non-crystalline In–Ga–Zn oxide with [In]:[Ga]:[Zn] = 2:1:3, Zn atom (bonded to 4 O; to 5 O without the defect; 3.98 Å from the defect) at an O vacancy holding two H (charge 0; as two H on metals; the missing O was bonded to 1 Ga and 3 Zn; nearest metals Zn at 1.9 Å, Zn at 2.0 Å, Zn at 2.5 Å, Ga at 3.2 Å and Zn at 3.3 Å) | r2SCAN (remark: such values missed their lab check; a learned potential made the glass) | ⁶⁷Zn quadrupole coupling constant (C_Q): -18.9 MHz | quadrupolar asymmetry parameter η_Q: 0.65
zircon (ZrSiO4), Zr-site Ru | DD-RSH-CAM | ZPL of the conduction-band-to-defect transition (initial charge state 0): 5.21 eV | Franck–Condon relaxation energy on electron trapping by the 0 charge state: 1.57 eV | ⟨ħω⟩ (e⁻ capture, initial q = 0): 89 meV | lower limit on the Huang–Rhys factor for electron capture by a center of charge 0: 17.6 | classical barrier for electron capture by multiphonon emission at a center of charge 0: 2.11 eV | free-to-bound emission peak (radiative electron capture, initial q = 0): 3.64 eV